{"formula": "amorphous InGaZnO4", "case": "O atom (bonded to 1 In, 1 Ga and 1 Zn; 3.83 Å from the defect) at an O vacancy (charge +2; the missing O was bonded to 2 Ga and 1 Zn; nearest metals Ga at 2.3 Å, Zn at 2.4 Å, Ga at 2.4 Å, Ga at 3.1 Å and In at 3.5 Å)", "xc": "LAK on r2SCAN geometries", "remark": "such values missed their lab check; a learned potential made the glass", "¹⁷O C_Q [MHz]": 4.78}